Calculated properties

Formula & Symmetry & Case & measured & Method & Remark & Result \\
\hline
TaMo3ReS10 & #8 & 2D slab, 1L & - & HSE12s & - & IP 5.72 eV \\
double perovskite Sr2AlTaO6 & Fm-3m & Pt substituting for Al, 1 in 4 & - & r2SCAN meta-GGA & - & substitution energy E_sub 9.10 eV \\
Zr6C5O & #12 & - & - & DFT (PBEsol) & - & volume 12.6 Å3/atom \\
(110) ScRu2Bi surface & #225 & 9.1-Å-thick slab & - & DFT-LDA & doubtful: it includes the strain energy of another functional's geometry & surface energy γ 1.87 J/m^2 \\
Rb & I4/mmm & (001) surface, 16.0 Å film & Rb (phase not stated): work function = 2.16 eV (polycrystal, averaged literature data) & WC & - & work function φ 0.77 eV \\
orthorhombic ZnSiN2 & #33 & Rh(Zn) defect, 1 out of 8 & - & SevenNet-0 (machine-learned potential) & - & substitution energy E_sub 2.21 eV \\
Rb3LuF6 & C2/m & Cl substituting for F (3-fold site), 1 in 18 & - & SevenNet-l3i5 (machine-learned potential) & - & substitution energy E_sub 2.06 eV \\
Fe2NiAl3 & P4/mmm & Pb substituting for Al (next to 6 Al and 8 Fe), 1 in 12 & - & DFT (PBEsol) & - & N(E) within ~0.4 eV of E_F 0.854 states/eV per atom; spin polarization ratio near the Fermi energy -19.38 %; largest on-site spin moment 0.234 μ_B \\